formula & system & functional & WBI(Si–C_leaving) & IAO-derived charge of the silicon center [e] & IAO partial charge of the leaving carbon atom [e] & Wiberg bond index (WBI) for the incipient Si–O bond \\
\hline
second transition state in the aqueous cleavage of the Si-C bond of SiF3-CH2OH (a cluster model of a low-k film, as made or after a plasma) by F⁻ & 3 further explicit waters, etchant at 1 mol/L, associative path; at this point: Si-O forms & ωB97M-V/SMD//B3LYP-D4 & 0.73 & 1.92 & -0.47 & 0.08 \\